DFT results

Task: estimate the PET-OMAD-S (machine-learned potential) result for TiTa₂Ge₂ (space group P4/mbm).
Answer: elastic constant C44 114.9 GPa, Poisson's ratio (Hill average) 0.264, longitudinal speed of sound in a polycrystal 5.101 km/s, transverse speed of sound in a polycrystal 2.887 km/s and elastic Debye temperature 379.4 K

Task: estimate the rVV10 result for SiSb4Se7 (space group P-3m1) (on the lattice of SiBi4Se7).
Answer: elastic constant C44 17.07 GPa and Poisson's ratio (Hill average) 0.213

Task: estimate the r²SCAN result for Ni7Ag2 (space group P-62m) (on the lattice of Ni7Cu2) (remark: doubtful).
Answer: elastic constant C44 26.15 GPa, Poisson's ratio (Hill average) 0.430, longitudinal speed of sound in a polycrystal 5.784 km/s, transverse speed of sound in a polycrystal 2.031 km/s and elastic Debye temperature 310.6 K

Task: estimate the GGA-PBEsol result for CaFeSb₂O₆ (space group R3).
Answer: elastic constant C44 50.87 GPa, largest spin moment on one atom 3.637 μB, transverse speed of sound in a polycrystal 2.369 km/s and elastic Debye temperature 334.7 K

Q: What does PET-MAD-S 1.6 (machine-learned potential) give for Ca₄ZnTe₅ (space group R-3m)?
A: The elastic constant C44 is 19.93 GPa, the Poisson's ratio (Hill average) is 0.417, the longitudinal speed of sound in a polycrystal is 3.346 km/s, the transverse speed of sound in a polycrystal is 1.261 km/s and the elastic Debye temperature is 136.1 K.

Task: estimate the SevenNet-0 (machine-learned potential) result for Zr4NbC3N2 (space group R-3m).
Answer: elastic constant C44 142.3 GPa, Poisson's ratio (Hill average) 0.292, longitudinal speed of sound in a polycrystal 7.825 km/s, transverse speed of sound in a polycrystal 4.238 km/s and elastic Debye temperature 607.5 K

Task: estimate the PET-OMat-S (machine-learned potential) result for Ti₂MoSn (space group P4₂/mmc) (remark: doubtful: the cell is unstable against strain in DFT).
Answer: elastic constant C44 47.06 GPa, Poisson's ratio (Hill average) 0.320, longitudinal speed of sound in a polycrystal 5.474 km/s, transverse speed of sound in a polycrystal 2.817 km/s and elastic Debye temperature 362.9 K

Task: estimate the PET-OMat-S (machine-learned potential) result for VRuCoIn (space group P4mm).
Answer: elastic constant C44 81.39 GPa, Poisson's ratio (Hill average) 0.307, longitudinal speed of sound in a polycrystal 5.342 km/s, transverse speed of sound in a polycrystal 2.818 km/s and elastic Debye temperature 384.3 K

Q: What does GGA-PBEsol give for Rb5RhSeO2 (space group P4/mmm)?
A: The elastic constant C44 is 7.56 GPa, the largest spin moment on one atom is 1.299 μB, the Poisson's ratio (Hill average) is 0.297, the longitudinal speed of sound in a polycrystal is 3.134 km/s, the transverse speed of sound in a polycrystal is 1.682 km/s and the elastic Debye temperature is 177.0 K.

Task: estimate the AM05+U result for RbKZnS (space group F-43m).
Answer: elastic constant C44 9.19 GPa, Poisson's ratio (Hill average) 0.286, longitudinal speed of sound in a polycrystal 3.015 km/s, transverse speed of sound in a polycrystal 1.649 km/s and elastic Debye temperature 175.6 K

Q: What does PET-OMat-S+D3(BJ) (machine-learned potential) give for GeGaBiSe (space group P3m1) (constrained to the GeGaSbSe lattice)?
A: The elastic constant C44 is 17.99 GPa and the Poisson's ratio (Hill average) is 0.298.

Task: estimate the PET-OMAD-S (machine-learned potential) result for SrTiSb₂ (space group R-3m).
Answer: elastic constant C44 45.74 GPa, Poisson's ratio (Hill average) 0.276, longitudinal speed of sound in a polycrystal 4.027 km/s, transverse speed of sound in a polycrystal 2.241 km/s and elastic Debye temperature 246.9 K

Q: What does SevenNet-l3i5 (machine-learned potential) give for V6CuTeSe (space group P-6) (remark: doubtful: it relaxed to a cell whose proportions differ from the given one's by over 8%)?
A: The elastic constant C44 is 52.38 GPa, the Poisson's ratio (Hill average) is 0.383, the longitudinal speed of sound in a polycrystal is 5.317 km/s, the transverse speed of sound in a polycrystal is 2.316 km/s and the elastic Debye temperature is 317.8 K.

Task: estimate the PET-OMat-S (machine-learned potential) result for TiVGe (space group P-62m).
Answer: elastic constant C44 85.08 GPa, Poisson's ratio (Hill average) 0.309, longitudinal speed of sound in a polycrystal 6.197 km/s, transverse speed of sound in a polycrystal 3.259 km/s and elastic Debye temperature 437.3 K

Q: What does r²SCAN give for Ta₂Cd (space group I4/mmm)?
A: The elastic constant C44 is 103.9 GPa.

Task: estimate the GGA-PBEsol result for Co₂BO₃F (space group R-3c) (remark: not the ground state).
Answer: elastic constant C44 4.49 GPa, largest spin moment on one atom 2.466 μB and Poisson's ratio (Hill average) 0.428